First-principles data

MgCdCo₂O₄ (R3m, rhombohedral) / SevenNet-l3i5 (machine-learned potential) (remark: not the ground state) / elastic constant C44 19.53 GPa / Poisson's ratio (Hill average) 0.389 / longitudinal speed of sound in a polycrystal 5.492 km/s / transverse speed of sound in a polycrystal 2.345 km/s / elastic Debye temperature 333.4 K
Rb2KTlCl4 (P2/m) / LDA / lowest optical phonon at the zone centre (negative if imaginary) 36.66 cm⁻¹
TiVIr₂O₈ (Immm, orthorhombic) / TM / net magnetic moment 0.05 μB/atom
La₂TaNb₃Ru₄ (C222, orthorhombic) / optB86b-vdW / computed band gap 0.00 eV